DFT results

Calculations on an ultrathin sheet of 4H-PbI₂ in P6₃mc, hexagonal (2 layers) with r2SCAN+D3(BJ) yield an average nearest-neighbour interatomic distance of 3.244 angstrom, a vertical distance between the top and bottom atoms of 10.87 angstrom and a mean layer spacing of 7.111 angstrom. Calculations on the (001) surface of VP4 in C2/m (9.8 Å film) with DFT-r2SCAN yield an average nearest-neighbour interatomic distance of 2.177 angstrom, a vertical distance between the film's topmost and bottommost nuclei of 8.285 angstrom and a min. internuclear distance of 2.074 angstrom. Calculations on the (11-20) surface of Ag4CuIn3 in P3m1 (6.1 Å film) with DFT-r2SCAN yield an average nearest-neighbour interatomic distance of 2.715 angstrom, a vertical distance between the film's topmost and bottommost nuclei of 5.253 angstrom and a min. internuclear distance of 2.458 angstrom. With DFT-PBEsol, we obtain for a (11-20)-cut slab of In1 Nb1 S2 (about 8 Å thick, with Sb for the outermost Nb) an average nearest-neighbour interatomic distance of 2.542 angstrom, a vertical distance between the top and bottom atoms of 6.999 angstrom and a minimum distance d_min from a substitution site to any atom in the rest of the slab of 2.542 angstrom. Calculations on the (100) face of Au1 Pd1 Si2 Sr1 in I-4m2, tetragonal (8.7 Å film) with DFT-r2SCAN yield an average nearest-neighbour interatomic distance of 2.600 angstrom, a vertical distance between the film's topmost and bottommost nuclei of 6.758 angstrom and a min. internuclear distance of 2.394 angstrom. With DFT-r2SCAN, we obtain for the (100) surface of Ag3BrI2 in Imm2 (11.3 Å film) an average nearest-neighbour interatomic distance of 2.727 angstrom, a vertical distance between the film's topmost and bottommost nuclei of 9.660 angstrom and a min. internuclear distance of 2.635 angstrom. Calculations on the (100) surface of CsRbCaCl4 in I4mm (10.6 Å film) with DFT-r2SCAN yield an average nearest-neighbour interatomic distance of 2.877 angstrom, a vertical distance between the film's topmost and bottommost nuclei of 8.405 angstrom and a min. internuclear distance of 2.664 angstrom. Calculations on the (10-11) surface of ZrCo6Si6 in P6/mmm (7.3 Å film) with DFT-PBEsol yield an average nearest-neighbour interatomic distance of 2.323 angstrom, a vertical distance between the film's topmost and bottommost nuclei of 6.115 angstrom and a min. internuclear distance of 2.248 angstrom. Calculations on the (110) face of Mo1 Ta1 in P4mm, tetragonal (6.8 Å film) with DFT-r2SCAN yield an average nearest-neighbour interatomic distance of 2.714 angstrom, a vertical distance between the film's topmost and bottommost nuclei of 4.505 angstrom and a min. internuclear distance of 2.660 angstrom. Calculations on the (110) face of Ga3 Ir2 Pd1 in P4/mmm, tetragonal (10.3 Å film) with DFT-r2SCAN yield an average nearest-neighbour interatomic distance of 2.553 angstrom, a vertical distance between the film's topmost and bottommost nuclei of 9.207 angstrom and a min. internuclear distance of 2.507 angstrom. With rVV10, we obtain for an ultrathin sheet of As1 S6 Sb3 in P2₁/m, monoclinic (1 layer) an average nearest-neighbour interatomic distance of 2.463 angstrom, a vertical distance between the top and bottom atoms of 10.51 angstrom, a length of lattice vector a of 3.746 angstrom and a unit-cell edge length b of 11.31 angstrom. Calculations on the (110) face of As4 S1 Sc5 in I4/m, tetragonal (12.0 Å film) with DFT-r2SCAN yield an average nearest-neighbour interatomic distance of 2.614 angstrom, a vertical distance between the film's topmost and bottommost nuclei of 11.12 angstrom and a min. internuclear distance of 2.522 angstrom.